r2SCAN meta-GGA gives Ca3ZnS4 in P-43m an average sound velocity vm of 2.22 km/s, a maximum speed of sound in any direction of 5.33 km/s, a minimum acoustic velocity v_min over all propagation directions of 1.47 km/s, an acoustic impedance Z (polycrystal) of 11.9 MRayl and a minimum lattice thermal conductivity at 300 K (Cahill model) of 0.51 W m⁻¹ K⁻¹. the Bethe-Salpeter equation (on r2SCAN's bands) gives Sn2Ge2O7 in #2 an Eb^BSE (lowest singlet exciton) of 0.494 eV, an energy of the lowest singlet exciton relative to the lowest triplet of 150.8 meV, a f_osc (first bright exciton, optimal polarization) of 0.5 per nm³, a first bright exciton's total oscillator strength of 0.16 per nm³, an energy of the first non-dark singlet exciton relative to the lowest singlet of 0.000 meV and a first bright exciton energy above S1 of 170 meV.